Simulation summary

- low-density amorphous structure of InGaZnO4 at 4.75 grams per cubic centimetre, In atom (with a share of the trapped electrons; neighbours O at 2.10, 2.14 and 2.21 Å; nearest metal Zn at 2.63 Å; 4.96 Å from the defect) at interstitial H (charge -1; as a hydroxyl; nearest metals Zn at 2.4 Å, In at 2.7 Å, Ga at 3.0 Å, Zn at 3.4 Å and Zn at 4.0 Å): LAK ΔSCF on r²SCAN geometries (remark: not checked against measurements; a learned potential made the glass; metals trap two of the electrons, and in HSE06 such forms are almost never as stable as charge +1; includes a lasting rearrangement of the glass; without the cell's charged background, about 0.2 eV higher per unit of positive charge) In 3d core-level shift (CLS) from the mean In binding energy in the pristine film -0.53 eV